Simulation summary

- trigonal Ti2W (space group P-3m1), neutral Ti-on-W antisite defect (TiW), 27 atoms/cell: r2SCAN mean outward shift of the defect site's first shell of neighbours 0.071 Å, largest shift of a host atom 0.104 Å